rhombohedral KLi₆BiO₆ (space group R-3m, No. 166), +1% uniaxial strain along [1-100] by PET-OMAD-S+D3(BJ) (machine-learned potential) -> strain energy 0.315 meV per atom, uniaxial stress σ (positive in tension) 0.986 GPa
cubic Pt₂BeAg (space group Fm-3m, No. 225) by DFT (PBE) -> mean carrier speed at the Fermi energy 9.977 10⁵ m/s